{"formula": "individual Au adatom at the Re(0001) B-step with triangular microfacets", "xc": "transition-state theory on RPBE with r2SCAN+rVV10's prefactor", "remark": "the same calculation in r2SCAN+rVV10 missed its lab check on barriers", "per-path rate constant for hopping along the foot of the step at 25 °C [s⁻¹]": 68000, "per-path rate constant for hopping along the foot of the step at 100 °C [s⁻¹]": 1.9e+06, "per-path rate constant for hopping along the foot of the step at 250 °C [s⁻¹]": 8.5e+07, "per-path rate constant for hopping along the foot of the step at 400 °C [s⁻¹]": 7e+08}